{"formula": "Bi₂GeS₅", "sg": "C2/m, #12", "xc": "r2SCAN+rVV10", "volume per atom [Å3/atom]": 24.4}
{"formula": "SrTa₃Au", "sg": "Pmma, #51", "xc": "r²SCAN", "volume per atom [Å3/atom]": 23.8}